MoO(OH)Br2(a) → MoOBr2(a) + OH(a) on the molybdenum (111) surface was studied in rev-vdW-DF2, where its molybdenum-oxygen distance in the activated complex (bond being broken) equals 2.72 Å, its transition-state imaginary-mode wavenumber with immobile slab atoms, sign dropped equals 91 cm⁻¹, its Bader charge on the adsorbate in the transition state (net) equals -1.99 e and its zero-point energy correction to the forward activation energy equals -0.02 eV.